Calculated properties

Calculations on monoclinic potassium vanadium oxide (K2V8O17) (space group C2/m) with r2SCAN yield a largest spin moment on one atom of 1.240 μB.
With PBE, we obtain for monoclinic lead germanide (PbGe5) (space group C2/m) (+3% uniaxial strain parallel to [100]) a longest distance from Ge to its first shell of neighbours of 2.726 Å and a mean transverse strain of -0.761 %.
With r2SCAN, we obtain for orthorhombic hafnium titanium silicide (HfTi3Si4) (space group Pmmm) (under 2.5 GPa) a density of states within about 0.2 eV of the Fermi level of 0.473 states/eV per atom.
With PBEsol, we obtain for orthorhombic PbGeH8 (space group Amm2) a lattice constant a of 4.458 Å, a lattice constant b of 4.100 Å, a lattice constant c of 10.58 Å, a density of 4.946 g/cm³ and a mean distance to the nearest neighbour of 1.106 Å.
Calculations on tetragonal InCdTeSe (space group P4/mmm) (+4.5% strain along the [110] axis, no transverse cell relaxation) with PBE+rVV10L yield a density of states within about 0.2 eV of the Fermi level of 0.238 states/eV per atom and a mean Fermi velocity of 10.78 10⁵ m/s.
With PBEsol, we obtain for tetragonal strontium barium hafnium oxide (SrBaHf2O6) (space group P4/mmm) a volume of 14.0 Å³/atom.
With BLYP, we obtain for tetragonal barium zirconium titanium oxide (Ba2ZrTiO6) (space group P4/mmm) (starting from the P4/mmm structure) a formation energy of -3.51 eV/atom.
With PBE, we obtain for trigonal tungsten molybdenum nitride (WMoN2) (space group P-3m1) (remark: doubtful: it includes the strain energy of another functional's geometry) a formation energy of -0.31 eV/atom.
With HSEsol, we obtain for trigonal thallium lithium iron fluoride (Tl2LiFeF6) (space group P-3m1) a largest spin moment on one atom of 4.308 μB.
With LDA, we obtain for cuprite Cu2O (+3% uniaxial strain parallel to [111]) a lowest optical phonon at the zone centre (negative if imaginary) of 50.01 cm⁻¹.
With MACE-MPA-0 (machine-learned potential), we obtain for rhombohedral Eu2OTe (space group R-3m) (+2.4% strain along the [11-20] axis, no transverse cell relaxation) an energy relative to the unstrained cell of 2.850 meV/atom and a uniaxial stress, positive in tension of 1.474 GPa.
With PBEsol, we obtain for orthorhombic W2GeSi3 (space group Amm2) ((001)-plane biaxial strain: -1.5%) a calculated band gap of 0.00 eV.